Simulation summary

TaNiCu4 (#216) | MS1 | D(E) averaged from about 0.2 eV below to about 0.2 eV above EF 0.616 states/eV per atom
Pd5Sn (#12), under biaxial strain of +3% in the (010) plane, other dimensions fixed | HSE12s | calculated E_gap 0.0 eV
Fe6Co2NiPd3 (C2/m) | DFT (LDA) | net spin moment 1.7 Bohr magnetons per atom
HgZn4SSe4 (#160), (10-10)-plane biaxial strain: -1% | hybrid DFT (HSE06) (remark: without LO-TO splitting) | ω_max(Γ) 320 1/cm
ordered FeSn0.5Si0.5 (#71) | DFT (LDA) | D(E) averaged from about 0.4 eV below to about 0.4 eV above EF 0.699 states/eV per atom
In3GaSe2S2 (#160), 6 GPa | r2SCAN+D3(BJ) | volume change -12.31 %
MgTe (#216), shear strain of +2.25% between the [001] and [110] directions | DFT (r2SCAN) | ε(0) 7 [expt.: unstrained MgTe (β, wurtzite, P63mc): static permittivity = 6.1]
CuPdAu7 (#149) | MS1 | volume per atom 16 Å³ per atom